First-principles data

| Crystal | Space group | Method | ΔH_mix relative to Hf3TiSe8 (R-3m) and Zr3TiSe8 (R-3m) [meV/atom] |
|---|---|---|---|
| Hf2Se8TiZr | C2/m, No. 12 | r²SCAN+D3(BJ) | 0.433 |
| HfSe8TiZr2 | C2/m, No. 12 | r²SCAN+D3(BJ) | 0.422 |